amorphous InGaZnO4, O atom (bonded to 2 In and 1 Ga at 1.82 to 2.20 Å), defect-free, quenched sample 2 by r²SCAN with semicore states (remark: such values missed their lab check; a learned potential made the glass) → ¹⁷O NMR quadrupolar coupling parameter C_Q 4.58 MHz